{"compound": "TiO2", "space_group": "Pnma, No. 62", "method": "DFT-LDA", "remark": "doubtful: it includes the strain energy of another functional's geometry", "energy relative to the C2/m phase [meV per atom]": 88.90}
{"compound": "trigonal Se", "space_group": "P3221", "method": "rev-vdW-DF2", "energy relative to the C2/m phase [meV per atom]": -126.3}